Formula & Space group & System & Functional & Remark & Result \\
\hline
wurtzite AlN & P63mc & Li on Al's site, charge +1, spin 3/2, about C3v symmetry, nucleus: N with 3 Al at 1.87 Å and 1 Li at 2.01 Å, 3.28 Å from the atom with the most spin & r2SCAN on HSE06 geometries & in a test radical the isotropic part was over 25% off the all-electron value & ¹⁴N Fermi contact hyperfine constant 7.09 MHz; ¹⁴N anisotropic hyperfine constant b (A∥ = a + 2b) 3.75 MHz \\
gallium nitride (GaN) & - & (Zn$_\text{Ga}$ + F$_\text{i}$) complex, charge -1, spin 1/2, about Cs symmetry, nucleus: N with 4 Ga at 1.94 to 1.96 Å, 2.76 Å from the atom with the most spin & PBEsol on HSE06 geometries & - & ¹⁴N Fermi contact hyperfine constant 12.1 MHz; ¹⁴N anisotropic hyperfine constant b (A∥ = a + 2b) 4.76 MHz; C$_{Q}$(¹⁴N) 0.12 MHz; integrated spin magnetization in the atom's Voronoi volume 0.091 electrons \\
hexagonal boron nitride & - & (Si$_\text{B}$ + V$_\text{B}$) complex, at the measured lattice, charge -1, spin 1/2, about C1 symmetry, nucleus: N with 2 B at 1.40 Å, with the most spin & DFT-HSE06 & - & ¹⁴N Fermi contact hyperfine constant 104 MHz; ¹⁴N anisotropic hyperfine constant b (A∥ = a + 2b) 30.6 MHz; C$_{Q}$(¹⁴N) 2.33 MHz; EFG asymmetry (V$_{xx}$ − V$_{yy}$)/V$_{zz}$ 0.05; integrated spin magnetization in the atom's Voronoi volume 0.623 electrons; site-projected net spin of s character (PAW sphere) 0.044 electrons \\